La2GaTe (lanthanum gallium telluride) (space group P4/mmm, no. 123) by HSE06 => lowest optical phonon frequency at Γ (imaginary shown as negative) 61.77 1/cm
WMoS3Se, sheet, -1% uniaxial strain in its plane, at right angles to a shortest lattice vector by PBEsol => lowest optical phonon frequency at Γ (imaginary shown as negative) 128.1 1/cm
Mg2GeO4 (space group I4/mmm) by MACE-MPA-0 (machine-learned potential) => lowest optical phonon frequency at Γ (imaginary shown as negative) -217.2 1/cm
C18H14O2S2 (space group P-1, no. 2), at 2 GPa by rVV10 => lowest optical phonon frequency at Γ (imaginary shown as negative) 65.11 1/cm
BeHgGe2P4 (space group I-4, no. 82) by PET-OMAD-S (machine-learned potential) => lowest optical phonon frequency at Γ (imaginary shown as negative) 75.01 1/cm
Co2Pd3Ni3 intermetallic (space group Pm, no. 6) by EAM (force field) => lowest optical phonon frequency at Γ (imaginary shown as negative) 97.67 1/cm
TiSSe (space group I212121, no. 24), +2% uniaxial strain along [010] by PBEsol => lowest optical phonon frequency at Γ (imaginary shown as negative) 51.63 1/cm, direction-averaged optical dielectric constant 8.568, polarization-averaged long-wavelength refractive index 2.927
CrTiF5 (chromium titanium fluoride) (space group Immm, no. 71) by PBEsol => lowest optical phonon frequency at Γ (imaginary shown as negative) -208.4 1/cm
Zn2ScPd3 intermetallic (space group P4/mmm, no. 123) by PBEsol => lowest optical phonon frequency at Γ (imaginary shown as negative) 91.28 1/cm
Nb8Co4SnSb3 (niobium cobalt tin antimonide) (space group Cm, no. 8) by PET-OMat-S (machine-learned potential) => lowest optical phonon frequency at Γ (imaginary shown as negative) 67.90 1/cm
HfCr2C2 (hafnium chromium carbide) (space group R-3m, no. 166) by MACE-MPA-0 (machine-learned potential) => lowest optical phonon frequency at Γ (imaginary shown as negative) 153.7 1/cm
C2H8FN4O4P (space group Cc, no. 9) by r2SCAN+D3(BJ) => lowest optical phonon frequency at Γ (imaginary shown as negative) 28.00 1/cm
ordered Cd0.25Zn0.75S0.5Te0.5 (space group R3m, no. 160) by Stillinger-Weber (force field) => lowest optical phonon frequency at Γ (imaginary shown as negative) 44.36 1/cm
YMo4Cu3O12 (yttrium molybdenum copper oxide) (space group Im-3, no. 204) by PBEsol => lowest optical phonon frequency at Γ (imaginary shown as negative) 29.65 1/cm
Sc3P2Bi (space group P63/mmc, no. 194) by PET-OMat-S (machine-learned potential) => lowest optical phonon frequency at Γ (imaginary shown as negative) 44.34 1/cm
TiSCl (space group C2/m) by r2SCAN+rVV10 => lowest optical phonon frequency at Γ (imaginary shown as negative) 132.6 1/cm
Au5PbGe (gold lead germanide) (space group P4/mmm, no. 123) by r²SCAN => lowest optical phonon frequency at Γ (imaginary shown as negative) 18.82 1/cm
Fe7Co5MnNi (space group P4mm) by PET-OMat-S (machine-learned potential) => lowest optical phonon frequency at Γ (imaginary shown as negative) 60.98 1/cm
MnFe8Co3Pt4 (space group P4mm) by PET-OMat-S (machine-learned potential) => lowest optical phonon frequency at Γ (imaginary shown as negative) 34.08 1/cm
NiHgF6 (nickel mercury fluoride) (space group R-3, no. 148) by SevenNet-l3i5+D3(BJ) (machine-learned potential) => lowest optical phonon frequency at Γ (imaginary shown as negative) 111.5 1/cm
C7H13Cl2N (space group P212121, no. 19), at 1 GPa by HSE06+D3(BJ) (remark: doubtful: the cell isn't fully relaxed) => lowest optical phonon frequency at Γ (imaginary shown as negative) 34.11 1/cm
gray selenium, +4.5% uniaxial strain along [11-20] by vdW-DF2 => lowest optical phonon frequency at Γ (imaginary shown as negative) 91.93 1/cm
PuRh3 (space group Pm-3m), +3.6% biaxial strain in the (111) plane by PET-OMat-S (machine-learned potential) => lowest optical phonon frequency at Γ (imaginary shown as negative) 71.68 1/cm
C10H10Br6IN2P (space group C2/m) by SevenNet-0+D3(BJ) (machine-learned potential) (remark: doubtful: it relaxed to a cell whose proportions differ from the given one's by over 8%) => lowest optical phonon frequency at Γ (imaginary shown as negative) -105.2 1/cm